First-principles data

## tetragonal Mg2SnSiN4(100) [I-4], 7.1 Å film
GGA-PBE results
mean nearest-neighbour distance: 1.863 Å
film thickness (nucleus to nucleus): 6.429 Å
minimum nearest-neighbour distance: 1.716 Å

## ferroelectric LN(11-20), 10.4 Å film
GGA-PBE results
mean nearest-neighbour distance: 1.884 Å
film thickness (nucleus to nucleus): 9.798 Å
minimum nearest-neighbour distance: 1.778 Å